Computed values

Compound & Space group & Case & Theory & Remark & Electron affinity χ [eV] & experiment \\
\hline
orthorhombic titanium dioxide (TiO$_2$) & Pnma & (001)-oriented surface, t$_{film}$ = 13.5 Å & GGA-PBEsol & - & 4.0 & TiO2 (phase not stated): electron affinity 4.1 eV \\
trigonal ordered Ge$_{0.5}$SiSn$_{0.5}$C(11$\bar{2}$0) & P3m1 & t$_{film}$ = 7.1 Å & PBE+D3(BJ) & - & 4.2 & - \\
corundum-type indium(III) oxide(10$\bar{1}$1) & R$\bar{3}$c & t$_{film}$ = 4.6 Å & HSE06@PBE & - & 4.8 & In2O3 (Ia-3): electron affinity 4.5 eV \\
SnS & Pnma & (010) surface, 4.0 Å film & GGA-PBEsol & - & 4.0 & SnS (Pnma): electron affinity 3.65 eV (single crystal, 300 K, XPS and IPES) \\
Ge2STe & Cm & (010) surface, 8.1 Å film & optB88-vdW & - & 4.2 & - \\
W2MoS5Se & Cm & sheet, 2 layers & r²SCAN & doubtful & 4.3 & - \\
trigonal ordered GaTe$_{0.5}$Se$_{0.5}$ & P$\bar{3}$m1 & 2D sheet, 1-layer slab & DFT-LDA & doubtful & 4.3 & - \\
SnPbSTe & R3m & (11-20) surface, 11.0 Å film & DFT-LDA & - & 4.2 & - \\